Simulation summary

At the GGA-PBE level, the (1 1 0) TiMoSi4 surface (F222, No. 22) (thickness t = 6.1 Å) shows a DOS near EF (about ±0.2 eV) of 0.617 states/eV per atom.

At the GGA-PBEsol level, the (10-10) surface of Ta2NbC3 (P-3m1) (8.2 Å film) shows a DOS near EF (about ±0.2 eV) of 0.371 states/eV per atom.